Calculated properties

monoclinic CdMg2Se3 (Cc, #9)
functional: r2SCAN+rVV10
calculated band gap: 2.5 eV

orthorhombic FeSb3Zr3 (Cmc21, #36)
functional: r2SCAN meta-GGA
ρ: 7.64 g/cm3
formation energy ΔEcp relative to the most competing phases: 101 meV per atom
cohesion energy: 4.79 eV atom⁻¹
total DOS at the Fermi energy: 0.39 per eV per atom

TiMo2B2 (P4/mbm), (111) surface
functional: r2SCAN meta-GGA
surface energy: 3.3 J/m²

trigonal Ca5Cu6P6Pb (P-31m, #162)
functional: r2SCAN meta-GGA
volume: 19 Å^3/atom

triclinic Ge4Se14Y5 (P1, #1)
functional: r2SCAN+rVV10
max. atomic moment: 0.17 μB
magnetisation μ0M: 0.00 T
E(lowest non-FM order) − E(FM): -2 meV per magnetic atom

monoclinic Ce3EuGdRb7S12 (P2, #3)
functional: r2SCAN+rVV10
remark: the magnetic order is undecided
magnetization M: 0.6 μB per atom

NiB144O23 (P3m1)
functional: HSE06 hybrid DFT
calculated band gap: 2.9 eV

Li29MgZnO(CN2)15(NH2) (Cm)
functional: HSE06 hybrid DFT
calculated band gap: 4.6 eV

Ca3ZnO4 (I-43m)
functional: HSE06 hybrid DFT
calculated band gap: 4.8 eV

tetragonal Al2TaTi (P4/mmm, #123), (211) facet
functional: r2SCAN meta-GGA
surface energy: 2.2 J/m²

AgHg (Pmma)
functional: r2SCAN meta-GGA
magnetization M: 0.0 μB per atom

orthorhombic NaNiSn (Pnma, #62), (101) facet
functional: RPBE
remark: relaxed again to a volume 9% larger than its try's
oxygen adsorption energy calculated with the RPBE functional: -0.05 eV
CO adsorption energy (RPBE): -1.60 eV
difference in adsorption energy (O minus CO) calculated with the RPBE functional: 1.55 eV